First-principles data

At the DFT-r2SCAN level, P2-NaCoO₂ (space group P6₃/mmc) shows a CBM effective mass of 1.15 m_0. According to DFT-PBEsol, La4Pt2Pd2As3P (space group C2) (+2% biaxial strain in the (001) plane, other dimensions held) has a mean in-plane stress (negative in compression) of 5.601 GPa. According to DFT-PBEsol, TaFeNi2 (space group P4/mmm) has a net spin moment of 0.2 μB per atom. At the OFR2 level, PdAg₂Sn₄ (space group C2/m) shows an E_f of -0.1 eV atom⁻¹. According to DFT-r2SCAN, Cu₂MnGa (space group Fm3̄m) has a bulk elastic modulus of 127 GPa. At the DFT-r2SCAN level, bcc Ta ((111) biaxial strain, ε = +0.5%) shows a cell parameter a of 3.310 Å, a ρ_calc of 16.58 g cm⁻³, a mean nearest-neighbour distance of 2.846 Å, a shortest Ta–neighbor distance in the first coordination shell of 2.846 Å, a longest Ta–neighbour distance in the first coordination sphere of 2.873 Å and an out-of-plane strain normal to (111) of -0.540 %. When unstrained Ta (Im-3m) is measured, the density is 16.68 g/cm³ (298 K, from structural data). When unstrained Ta (cubic, Im-3m) is measured, a = 3.3 Å. According to DFT-PBEsol, CaGa₂Te₄ (space group P4̄2m) has a lowest optical phonon frequency at Γ (imaginary shown as negative) of 39.48 cm^-1, a strong optical absorption onset E_onset at 10 μm⁻¹ of 2.148 eV, an optical reflectivity at a wavelength of 589 nm of 30.16 %, a real part of the complex refractive index at 589 nm of 3.374, an extinction coefficient at 589 nm of 0.440 and a real part of the complex refractive index at 193 nm of 1.577. At the HSE03 level, Ti₃Mo₅ (space group P4/mmm) ((110) biaxial strain, ε = +1.2%) shows a volume of 16 Å³/atom.